ordered Ga0.5Al0.5P (space group P3m1, trigonal), biaxially strained by -2% in the (0001) plane by PET-OMat-S+D3(BJ) (machine-learned potential) -> energy difference ΔE with respect to the unstrained lattice 10.25 meV atom⁻¹, mean in-plane stress (negative in compression) -4.203 GPa
fluorite-type PtGa2 (space group Fm-3m, cubic), biaxially strained by +2% in the (110) plane by PBEsol (remark: doubtful) -> energy difference ΔE with respect to the unstrained lattice 4.133 meV atom⁻¹
ZnSiN2 (space group P3m1), +2% biaxial strain in the (0001) plane, other dimensions held by PET-OMat-S (machine-learned potential) -> energy difference ΔE with respect to the unstrained lattice 10.29 meV atom⁻¹, mean in-plane stress (negative in compression) 7.357 GPa
Li2CN2 (space group I4/mmm, tetragonal), +5.4% shear deformation between [100] and [001] by PET-MAD-S 1.6 (machine-learned potential) -> energy difference ΔE with respect to the unstrained lattice 0.997 meV atom⁻¹, shearing stress (τ) 0.487 GPa
CaCd2P2 (space group P-3m1, trigonal), biaxially strained by +2.4% in the (0001) plane by PBE+D4 -> energy difference ΔE with respect to the unstrained lattice 10.61 meV atom⁻¹, mean in-plane stress (negative in compression) 3.062 GPa
alpha-Sn (space group Fd-3m, cubic), -2.4% [110] uniaxial strain, lateral dimensions fixed by GFN1-xTB (tight binding) -> energy difference ΔE with respect to the unstrained lattice 5.775 meV atom⁻¹, applied uniaxial stress (σ > 0 for tension) -2.243 GPa
wurtzite InN (space group P63mc), +3% biaxial strain in the (0001) plane by PBE -> energy difference ΔE with respect to the unstrained lattice 19.56 meV atom⁻¹, mean in-plane stress (negative in compression) 6.504 GPa
fluorite-type AuIn2, biaxially strained by -2% in the (001) plane by CHGNet 0.3.0 (machine-learned potential) -> energy difference ΔE with respect to the unstrained lattice 1.341 meV atom⁻¹, mean in-plane stress (negative in compression) -0.339 GPa
antiperovskite Ca3NSb, biaxially strained by -3% in the (111) plane, cell otherwise fixed by PBE+D4 -> energy difference ΔE with respect to the unstrained lattice 21.09 meV atom⁻¹, mean in-plane stress (negative in compression) -5.299 GPa
Ti2Ag (space group I4/mmm, tetragonal), biaxially strained by +3% in the (001) plane by EAM (force field) -> energy difference ΔE with respect to the unstrained lattice 6.515 meV atom⁻¹, mean in-plane stress (negative in compression) 1.706 GPa
low quartz (SiO2), biaxially strained by +1% in the (0001) plane by BKS (force field) -> energy difference ΔE with respect to the unstrained lattice 0.733 meV atom⁻¹, mean in-plane stress (negative in compression) 0.907 GPa
In (space group I4/mmm), +3% uniaxial strain along [100], other dimensions held by PET-OMAD-S (machine-learned potential) (remark: doubtful) -> energy difference ΔE with respect to the unstrained lattice 3.605 meV atom⁻¹, applied uniaxial stress (σ > 0 for tension) 1.436 GPa
rhombohedral Al4C3 (space group R-3m), -1% biaxial strain in the (0001) plane by MACE-MPA-0 (machine-learned potential) -> energy difference ΔE with respect to the unstrained lattice 3.024 meV atom⁻¹, mean in-plane stress (negative in compression) -4.303 GPa
ordered Sc0.5In0.5N (space group P4/mmm, tetragonal), +1.2% shear deformation between [001] and [110] by PBE -> energy difference ΔE with respect to the unstrained lattice 0.727 meV atom⁻¹, shearing stress (τ) 1.527 GPa
B2NP (space group P3m1, trigonal), +5.4% shear deformation between [11-20] and [1-100] by RPBE -> energy difference ΔE with respect to the unstrained lattice 13.24 meV atom⁻¹, shearing stress (τ) 8.427 GPa
perovskite KMgF3 (space group Pm-3m), +1.6% biaxial strain in the (001) plane by WC -> energy difference ΔE with respect to the unstrained lattice 2.597 meV atom⁻¹, mean in-plane stress (negative in compression) 2.245 GPa
AlB2-type NbB2 (space group P6/mmm, hexagonal), biaxially strained by +1% in the (11-20) plane by CHGNet 0.3.0 (machine-learned potential) -> energy difference ΔE with respect to the unstrained lattice 1.343 meV atom⁻¹, mean in-plane stress (negative in compression) 2.268 GPa
ordered In0.5Al0.5P0.5As0.5 (space group P3m1, trigonal), biaxially strained by +2.4% in the (0001) plane, cell otherwise fixed by PET-MAD-S 1.6 (machine-learned potential) -> energy difference ΔE with respect to the unstrained lattice 13.93 meV atom⁻¹, mean in-plane stress (negative in compression) 3.663 GPa
antiperovskite Sr3NSb (space group Pm-3m, cubic), biaxially strained by +0.8% in the (111) plane by PET-OMAD-S+D3(BJ) (machine-learned potential) -> energy difference ΔE with respect to the unstrained lattice 1.296 meV atom⁻¹, mean in-plane stress (negative in compression) 0.990 GPa
β-Li3N, +3% [1-100] uniaxial strain, lateral dimensions fixed by PET-MAD-S 1.6+D3(BJ) (machine-learned potential) -> energy difference ΔE with respect to the unstrained lattice 2.890 meV atom⁻¹, applied uniaxial stress (σ > 0 for tension) 3.640 GPa
CdCl2-type CdBr2, uniaxial strain ∥ [11-20]: +4.5% by r2SCAN+D3(BJ) -> energy difference ΔE with respect to the unstrained lattice 6.466 meV atom⁻¹, applied uniaxial stress (σ > 0 for tension) 1.620 GPa
MgGeN2 (space group R-3m, rhombohedral), +1.6% [0001] uniaxial strain, lateral dimensions fixed by PBE -> energy difference ΔE with respect to the unstrained lattice 3.087 meV atom⁻¹, applied uniaxial stress (σ > 0 for tension) 6.443 GPa
rock-salt MgS (space group Fm-3m), +3% uniaxial strain along [110] by SevenNet-0 (machine-learned potential) -> energy difference ΔE with respect to the unstrained lattice 4.428 meV atom⁻¹, applied uniaxial stress (σ > 0 for tension) 2.633 GPa
rocksalt ZrN, biaxially strained by +3.6% in the (001) plane by PET-OMAD-S (machine-learned potential) -> energy difference ΔE with respect to the unstrained lattice 49.07 meV atom⁻¹, mean in-plane stress (negative in compression) 16.89 GPa
zincblende BP, uniaxial strain ∥ [111]: +0.5% by TPSS -> energy difference ΔE with respect to the unstrained lattice 0.349 meV atom⁻¹, applied uniaxial stress (σ > 0 for tension) 2.005 GPa
B1 PbS, biaxially strained by -1.5% in the (001) plane by r2SCAN -> energy difference ΔE with respect to the unstrained lattice 6.204 meV atom⁻¹, mean in-plane stress (negative in compression) -2.522 GPa
fcc Ir (space group Fm-3m), +5.4% shear strain between [001] and [110] by MEAM (force field) -> energy difference ΔE with respect to the unstrained lattice 34.81 meV atom⁻¹, shearing stress (τ) 14.60 GPa
zincblende GaAs, biaxially strained by +4.5% in the (001) plane, cell otherwise fixed by LAK -> energy difference ΔE with respect to the unstrained lattice 42.85 meV atom⁻¹, mean in-plane stress (negative in compression) 5.678 GPa
B3 AlAs, uniaxial strain ∥ [001]: -0.8% by PBE+D3 -> energy difference ΔE with respect to the unstrained lattice 0.328 meV atom⁻¹, applied uniaxial stress (σ > 0 for tension) -0.562 GPa
ordered Si0.5Ge0.5 (space group P-6m2, hexagonal), biaxially strained by -2.4% in the (10-10) plane by WC -> energy difference ΔE with respect to the unstrained lattice 15.07 meV atom⁻¹, mean in-plane stress (negative in compression) -4.763 GPa
Cu2O (space group Pn-3m, cubic), uniaxial strain ∥ [001]: +1% by PBEsol -> energy difference ΔE with respect to the unstrained lattice 0.107 meV atom⁻¹, applied uniaxial stress (σ > 0 for tension) 0.231 GPa
antifluorite Li2Se (space group Fm-3m, cubic), biaxially strained by -1% in the (111) plane by MS2 -> energy difference ΔE with respect to the unstrained lattice 0.864 meV atom⁻¹, mean in-plane stress (negative in compression) -0.925 GPa